Calculated properties

We ran HSE06 on InGa₅As₆ (P3m1, No. 156) and found that its computed energy band gap is 0.85 eV.

We ran AM05 on LaYAgZn (F4̄3m, No. 216) and found that its computed energy band gap is 0.00 eV.

We ran LDA on BaIr₂Cu (R3m, No. 160) (-2.4% (0001) biaxial strain) and found that its electronic DOS in a window of about ±0.2 eV centered on the Fermi energy is 1.008 states/eV per atom and its average vF is 2.686 10⁵ m/s.

When Cs₃Au₂I (Immm, No. 71) (uniaxially strained by -3% along [001]) is calculated with PET-OMat-S (machine-learned potential), the frequency of the lowest Γ-point optical mode (negative values denote imaginary frequencies) is 25.60 1/cm.